Calculated properties

compound  space group  case  functional  remark  energy relative to the Imm2 ordering [meV/atom]
Zn2Cd2MgO5  P1  P1 ordered phase  r²SCAN  -  4.276
BiMg2KRbSb  Amm2  -  HSE06  doubtful: it includes the strain energy of another functional's geometry  0.177
Hg3S2Te  Cc  Cc ordered phase  PBE0  doubtful: it includes the strain energy of another functional's geometry  -4.761
CsBH2F2  P1  -  r²SCAN  -  -22.00
Al5N3PAs  C222_1  -  PBEsol  -  -0.510
HgCdMgS3  C222_1  -  B3PW91  doubtful: it includes the strain energy of another functional's geometry  -0.273
Li2GeTe3  Cc  -  WC  doubtful: it includes the strain energy of another functional's geometry  -31.70
Ag2GeS3  Cm  -  rVV10  doubtful: it includes the strain energy of another functional's geometry  92.74
NiPt2Ti3Si3  Cc  -  SCAN+rVV10  doubtful: it includes the strain energy of another functional's geometry  0.152
Y2Sc2InN5  C2/m  -  AM05  -  -6.365
antimony arsenide  Pmma  Pmma chemical order, 67% hetero-pairs  TM  doubtful: it includes the strain energy of another functional's geometry  52.12
Al2YLaO6  Pmma  Pmma chemical order, 33% hetero-pairs  TPSS  doubtful: it includes the strain energy of another functional's geometry  0.041